## MoCl3·H2O (P-1)
DFT (PBE) results
heat of formation: -1.00 eV atom⁻¹

## CaRh2As2 (P3_221)
DFT (r2SCAN) results
heat of formation: -0.85 eV atom⁻¹

## Ti5Al11 (P4mm)
DFT (r2SCAN) results
heat of formation: -0.45 eV atom⁻¹

## SrMn2As2 (P-3m1)
r2SCAN+rVV10 results
heat of formation: -0.92 eV atom⁻¹

## Pb6Cu2Sn2Se9 (R-3m)
DFT (r2SCAN) results
heat of formation: -0.51 eV atom⁻¹

## Mn5IrSn2 (P4/mmm)
DFT (r2SCAN) results
heat of formation: -0.18 eV atom⁻¹

## CaBeSi (P-6m2)
DFT (r2SCAN) results
heat of formation: -0.37 eV atom⁻¹

## Li2MnGeO4 (Pmn21)
r2SCAN+rVV10 results
heat of formation: -2.13 eV atom⁻¹

## Tl2SnCl6 (Fm-3m)
HSEsol results
heat of formation: -1.11 eV atom⁻¹

## CsRb2KS4 (C2)
r2SCAN+rVV10 results
heat of formation: -1.10 eV atom⁻¹

## LaI3 (P6_3/m)
r2SCAN+rVV10 results
heat of formation: -1.75 eV atom⁻¹
experimental value: LaI3 (Cmcm): formation enthalpy -656.9 kJ/mol (298 K)

## BaBe2Si2O7 (Fmm2)
DFT (r2SCAN) results
heat of formation: -3.08 eV atom⁻¹

## Mn2VO4 (Imma)
r2SCAN+U results
heat of formation: -2.23 eV atom⁻¹

## Li2MnBr4 (Cmmm)
r2SCAN+rVV10 results
heat of formation: -1.51 eV atom⁻¹

## V2O3F (P2_1)
r2SCAN+U results
heat of formation: -2.64 eV atom⁻¹

## La3Yb3Sb4 (P4/nmm)
DFT (r2SCAN) results
heat of formation: -1.25 eV atom⁻¹

## Al4SiO2N4 (R3m)
DFT (r2SCAN) results
heat of formation: -1.93 eV atom⁻¹

## Cs2K4BiP (P4/mmm)
r2SCAN+rVV10 results
heat of formation: -0.44 eV atom⁻¹

## NbHSe2 (P63/mmc)
optB88-vdW results
heat of formation: -0.78 eV atom⁻¹

## Rb3CrI5Cl (Amm2)
r2SCAN+rVV10 results
heat of formation: -1.33 eV atom⁻¹

## SrPb2Cl6 (P3)
r2SCAN+rVV10 results
heat of formation: -1.94 eV atom⁻¹

## Sr2Ag3Bi3S8 (R-3m)
DFT (r2SCAN) results
heat of formation: -0.82 eV atom⁻¹

## CdZnTe2 (I-42d)
DFT (r2SCAN) results
heat of formation: -0.56 eV atom⁻¹

## Cu4SiS4 (I-42m)
hybrid DFT (HSE06) results
heat of formation: -0.34 eV atom⁻¹

## TiCrBeB3 (Pbam)
DFT (r2SCAN) results
heat of formation: -0.55 eV atom⁻¹

## CaSb2 (P2_1/m)
DFT (r2SCAN) results
heat of formation: -0.72 eV atom⁻¹

## LiBO2 (Cc)
DFT (r2SCAN) results
heat of formation: -2.56 eV atom⁻¹
experimental value: LiBO2 (P21/c): formation enthalpy -243.4 kcal/mol, or -2.639 eV/atom (298 K, solution calorimetry)

## Co8H (Cmmm)
DFT (r2SCAN) results
heat of formation: 0.04 eV atom⁻¹

## Cr2CCl2 (P6_3/mmc)
r2SCAN+rVV10 results
heat of formation: -0.74 eV atom⁻¹

## K2NiCl2F2 (I4/mmm)
DFT (r2SCAN) results
heat of formation: -2.25 eV atom⁻¹

## MgNiH2 (P4/mmm)
DFT (r2SCAN) results
heat of formation: -0.20 eV atom⁻¹

## antifluorite Mg2Sn (Fm-3m)
DFT (r2SCAN) results
heat of formation: -0.26 eV atom⁻¹
experimental value: formation enthalpy -76.57 kJ/mol, or -0.2645 eV/atom (antifluorite, 300 K)